Calculated properties

* clean (100) surface of TiN, bis(ethylcyclopentadienyl)ruthenium adsorbed on a full inhibitor layer of (dimethylamino)dimethyl(octyl)silane (bound by SiMe2(nOct)(NMe2) → SiC12H28N* + ½ H2; 1.1 per nm²), less one molecule per cell,, surface cell area 1.78 nm²: r2SCAN+rVV10 (remark: its electronic state is in doubt) nearest-neighbor distance from the molecule's C to surface Ti 2.97 Å, h(Ru) of the precursor above the uppermost heavy atom of the unperturbed layer -0.3 Å, net QTAIM (Bader) charge of the adsorbed species -0.06 e